compound, case, method, mean Bader charge of Ga [e], mean Bader charge of Sn [e], mean Bader charge of Be [e], mean Bader charge of N [e]
"sphalerite-type GaN with Be and Sn occupying 4.17% and 4.17% of the cation sublattice, respectively", "zero pressure, one Ga44Be2Sn2N48 SQS", r2SCAN+rVV10, 1.65, 2.02, 1.73, -1.67